Computed values

TlTiTaO₆ (space group P2₁/c), neutral O vacancy, O-rich / r2SCAN+U / E_f 2.7 eV
tetragonal Nb₅Ge₃, neutral Nb vacancy, Nb-rich / r2SCAN / E_f 2.2 eV